When an F atom (bonded to Hf of the surface) of reacted SiMe3F (split into C3H9Si (on O) and F (on Hf)) on bare (-111) surface of monoclinic HfO2 (at a coverage of 0.76/nm²) is calculated with PBEsol ΔSCF on r2SCAN+rVV10 geometries (remark: not checked against measurements; other products may be lower), the core-level F 1s binding-energy shift (relative to F bonded to Si in gaseous SiMe3F) is -2.64 eV.